Calculated properties

SSe$_3$Zn$_4$ (Pmc2$_1$) | Stillinger-Weber (force field) | energy relative to the Pmn21 order: 0.812 meV/atom
Hg8S3Se4Te (P4/mmm) | HSE06 | calculated band gap: 0.0 eV